With r²SCAN+rVV10, we obtain for tetragonal SnMnO4 (I4_1md) a largest site-resolved magnetic moment of 2.46 μ_B, a magnetization of 0.00 T and an energetic preference for ferromagnetism over the lowest-lying alternative ordering of -17 meV per magnetic atom.